First-principles data

RuP3 [No. 2]
functional: a calculation of effective masses (r²SCAN on HSE06's structure, without spin-orbit coupling)
energy separation to the next band at the valence band maximum: 0.27 eV

K2NiF4-type barium orthostannate
functional: r²SCAN0
ΔEf: -2.61 eV per atom

Mg2CdO3 [Immm]
functional: r²SCAN0
remark: without LO-TO splitting
highest phonon wavenumber at q = 0 (without LO–TO splitting): 548 1/cm

CrB-type nickel monoboride
functional: r²SCAN
λ⟨ω²⟩ (r2SCAN, with any SOC correction): 456 meV²
ω_log (r2SCAN, with any SOC correction): 32.4 meV